Within binary-encounter-Bethe (BEB) theory on Hartree-Fock orbitals with an ωB97M-V threshold, gaseous GeMe(NMe2) (name: (dimethylamido)(methyl)germanium) (remark: not checked against measurements) is found to have a peak electron-impact TICS of 14.5 Å² and an E(σ_max) for electron-impact ionization of 69 eV.
Within rev-vdW-DF2, tricarbonyl(1,3-cyclohexadiene)ruthenium adsorbed on Mo(110), with half a layer of O in threefold hollows (2×1) (not dissociated, surface concentration 0.89E14 cm-2) (remark: at best metastable, as a reacted form is lower in r2SCAN+rVV10) is found to have a shortest C-Mo bond length between adsorbate and surface of 2.17 Å.
Within HSE, H at an interstitial site in amorphous In-Zn oxide (In:Zn = 1:5 at. ratio) (structure 5, 150 atoms per cell) (remark: a learned potential made the glass; the activation energy is too high, to judge by measurements) is found to have a macroscopic migration barrier, highest saddle on the easiest long-range path minus deepest-site energy, q = +1 of 1.23 eV.
Within r2SCAN+rVV10, perovskite SrHfO3 with 2 Nb for Hf and 1 Sr vacancy in 8 formula units (lowest arrangement found, stress-free, space group P1) (remark: not checked against measurements) is found to have a mean distance between strontium and its coordinating neighbours of 2.710 Å, a min. Sr bond length of 2.510 Å, a Sr-site ECoN of 9.1, a maximum displacement of strontium atoms from their ideal sites of 0.14 Å, a mean distance between hafnium and its coordinating neighbours of 2.071 Å and a min. Hf bond length of 2.025 Å.
An O atom (bonded to 2 In and 2 Zn; 3.42 Å from the defect) at an O vacancy holding one H (charge +1; as H on metal; the missing O was bonded to 2 In and 2 Zn; nearest metals In at 1.9 Å, Zn at 1.9 Å, In at 2.4 Å, Zn at 2.4 Å and Zn at 3.7 Å) in amorphous In-Ga-Zn oxide (In:Ga:Zn = 2:1:3) was studied in r²SCAN (remark: such values missed their lab check; a learned potential made the glass), where its ¹⁷O NMR quadrupolar coupling parameter C_Q equals -1.29 MHz and its asymmetry parameter η of the electric field gradient tensor equals 0.67.
Within PBEsol on r2SCAN geometries, vacancy-assisted molybdenum migration in WC in P6̄m2, #187 (replacing tungsten, paired with a vacancy on the W sublattice, rich limits from elemental solids or vacancy formation energy falling to zero, secondary compounds ignored) (remark: the same calculation in r2SCAN missed its lab check; diffusion in real samples may be far faster) is found to have a W-rich activation energy for diffusion via equilibrium vacancies of 10.75 eV and a C-rich activation energy for diffusion via equilibrium vacancies of 10.26 eV.
Within rev-vdW-DF2, MoO₂Cl adsorbed on the Mo/N-terminated (001) surface of β-Mo₂N (remark: this method missed its lab check) is found to have an adsorption energy ΔE_ads (exothermic negative) of -5.43 eV and an energy of formation from Mo(s), HCl(g), H₂O(g) and H₂(g) of -3.65 eV.
Within BEEF-vdW on rev-vdW-DF2 geometries, an ordered monolayer of the alkyne C14H26 (R-C≡CH → RCC* + ½ H2, R = dodecyl) on adsorbate-free Cu(111) surface (Γ = 3.64 molecules nm⁻², 1/cell) (remark: not checked against measurements) is found to have a reaction energy per molecule relative to the uncoated surface and gas-phase molecules (negative = favorable) of -0.98 eV and a Φ_bare of 4.99 eV.
Within scalar-relativistic r2SCAN, the F–Ni pair (neutral atoms, isolated) (lowest-energy state found, with respect to the isolated atoms) (remark: not checked against measurements) is found to have an interatomic potential at 0.9 Å of 50.29 eV, an interatomic potential at 1 Å of 27.82 eV, an interatomic potential at 1.1 Å of 13.86 eV, an interatomic potential at 1.2 Å of 5.455 eV, an interatomic potential at 1.3 Å of 0.558 eV and an interatomic potential at 1.4 Å of -2.179 eV.
the gas-phase reaction Al(CH3CH(CH3)O)(CH3)2 → Al(CH3CHO)(CH3)2 + CH3 was studied in a collision-limit estimate on ωB97M(2)//PBE0-D3(BJ) with Lindemann falloff (remark: not checked against measurements), where its log10 of the upper-bound first-order rate constant (s⁻¹) at 300 °C under 100 Pa of N₂ equals -13.4.
Within r²SCAN, N on O's site next to Sr on Hf's site in monoclinic HfO2 in P21/c (charge -1, at a 3-fold site of O, C1 symmetry, local vibrational mode: the only one) (remark: its lab check passed, but had no case like this; may lie within the host's longitudinal optical band) is found to have an isotopic shift in harmonic frequency on replacing the defect's ¹⁴N with ¹⁵N of -17.5 cm-1.
Within HSE06-D3(BJ)//r2SCAN+rVV10, the reaction O-H* + MoCl5 → O-MoCl4* + HCl at a full inhibitor layer of iodoethane (bound by EtI + H* → C2H5* + HI; 4.5 per nm²) on amorphous Al₂O₃ surface with an OH density of 7.2 nm⁻² (1.11 nm² supercell) (remark: not checked against measurements; one patch of a glass that a learned potential made; the slab has a lower form) is found to have an overall energy change of reaction from isolated reactants to isolated products of -0.87 eV.
Within HSE06 ΔSCF on r2SCAN geometries, an O atom (neighbours Ga at 1.94 Å (which has 4 O), In at 2.07 Å (4 O), In at 2.19 Å (6 O), In at 2.30 Å (6 O)) in amorphous multicomponent oxide with In, Ga and Zn cations in a mole ratio of 3:1:1 (melt-quench model no. 2, without defects) (remark: not checked against measurements; a learned potential made the glass) is found to have an O 1s core-level shift (CLS) from the mean O binding energy in the pristine film of 0.98 eV.
the gas-phase EI fragmentation pathway W(NH₂)₂ + e⁻ → [W(NH₂)]⁺ + NH₂ + 2e⁻ was studied in B2GP-PLYP-D3(BJ)//ωB97X-D3(BJ) (remark: not checked against measurements; a ground state's spin is unsure), where its thermochemical onset at 0 K equals 10.79 eV.
Within PBEsol on r2SCAN+rVV10 geometries, N dopant on the O site at the 180° (010) domain wall in orthorhombic Pca2_1 HfO₂ (with the tetragonal pattern reversed and the polar layers in register, which is locally Pbca, at +1% biaxial strain across the polar axis, charge -1, defect at (0.25, 0.25, 0.25) of the non-polar parent's cell, 4-fold O site, one defect per 53 Å² of wall, wall moving with oxygen crossing the cation plane) (remark: not checked against measurements) is found to have a ΔE‡ for motion of the undefected domain wall, same area of wall of 0.836 eV.
Within r²SCAN, hcp Ru (101̄1)[12̄10] symmetric tilt grain boundary containing Co (ground-state solute position, one solute per 0.66 nm² of boundary) is found to have a nearest Ru neighbour distance from the Co solute of 2.49 Å, a Bader charge of the cobalt solute of 0.15 e, a Hirshfeld magnetic moment on the Co solute atom of 1.49 μB and a Voronoi polyhedral volume of the Co solute atom of 12.7 Å3.